## orthorhombic Ga5As4Sb (Imm2, #44), +1% biaxial strain in the (010) plane
PBEsol results
longest As bond length in the first coordination shell: 2.492 Å
εzz (z normal to the (010) plane): -0.487 %

## orthorhombic In4N3As (Amm2, #38), -1% biaxial strain in the (010) plane
PBE results
longest As bond length in the first coordination shell: 2.530 Å
εzz (z normal to the (010) plane): 0.857 %

## orthorhombic Ta2AsP (Imm2, #44), +0.75% uniaxial strain along [100]
PBE results
longest As bond length in the first coordination shell: 2.624 Å
average transverse strain: -0.236 %

## monoclinic Y4BiAsO4 (C2/m, #12), -1.5% uniaxial strain along [010]
PBEsol results
longest As bond length in the first coordination shell: 3.817 Å
average transverse strain: 0.521 %